crystal  system  method  remark  thermodynamic transition level 0/-1 above the valence band edge for -2% biaxial strain on (001), in the most stable defect orientation [eV]  (0/-1) charge transition level above the VBM at -1% strain under uniaxial stress along [110], most favorable defect orientation [eV]
zinc-blende AlAs  Be-on-Al substitution next to an As monovacancy (Be_Al–V_As), global-minimum configuration found for each charge state  HSE06 hybrid DFT  it may have changed its form; not checked against measurements  1.561  1.618